Calculations on the (118) Fe₂Pt surface (I4₁/amd) with r2SCAN meta-GGA yield a work function Φ of 4.75 eV.

Calculations on the (110) surface of chalcopyrite CdSnP2 (I-42d) with r2SCAN meta-GGA yield a valence band maximum below the vacuum level of 5.48 eV.